tetragonal Rb$_3$FeO$_4$ [I-42m, No. 121] | DFT (PBE) | calculated density: 3.55 g cm⁻³ | formation energy with respect to competing phases: 13 meV per atom | atomization energy per atom: 3.84 eV/atom
cubic perovskite RbMgF$_3$ | DD-r2SCANH with spin-orbit coupling | calculated band gap E$_g$: 13.31 eV